pristine α-Al2O3(0001), reaction Al* + BF3(g) → [1 B in Al's place]* + AlF3(g) at a top Al atom (originally bonded to 3 O), 1.37 nm² surface cell / r2SCAN+rVV10 (remark: not checked against measurements) / ΔE_conv -0.38 eV
bare (010) face of beta-phase Ga2O3, reaction Ga* + NbCl5(g) → [1 Nb in Ga's place, with 2 Cl adsorbed]* + GaCl3(g) at a top Ga atom (originally bonded to 3 O), 1.37 nm² surface cell / ωB97M-V//r2SCAN+rVV10 (remark: not checked against measurements; the surface is metastable, as it has a lower form) / ΔE_conv -4.79 eV
bare (100) facet of MgO, reaction Mg* + BBr3(g) → [1 B in Mg's place, with 1 Br adsorbed]* + MgBr2(g) at a top Mg atom (originally bonded to 5 O), 1.41 nm² surface cell / rev-vdW-DF2//r2SCAN+rVV10 (remark: not checked against measurements) / ΔE_conv 0.20 eV
bare bixbyite In2O3(111) surface, reaction In* + TiCl4(g) → [1 Ti in In's place, with 1 Cl adsorbed]* + InCl3(g) at a top In atom (originally bonded to 5 O), 1.78 nm² surface cell / ωB97M-V//r2SCAN+rVV10 (remark: not checked against measurements) / ΔE_conv -2.12 eV